Calculated properties

* HfZrO4 (space group P-1), interstitial Au, an ordered alloy: r2SCAN with HSE06 band edges (remark: a lower state may be missing; spin-orbit coupling matters here, and is left out; less sure for a partly filled d or f shell; the carriers may be the host's own; the host's gap may be too narrow) charge-state transition level (+/-) referenced to the VBM 3.64 eV, charge-state transition level (+/-) under the CBM 1.74 eV
* monoclinic zirconia (space group P2_1/c, No. 14), fluorine-for-oxygen substitution next to a gallium-for-zirconium substitution, most stable configuration of each charge state: HSE06 (remark: not checked against measurements) charge-state transition level (0/2-) referenced to the VBM 5.04 eV, pressure coefficient of the energy separation from the VBM up to the (0/-2) level 42 meV/GPa, d[EC − ε(0/-2)]/dP -46 meV/GPa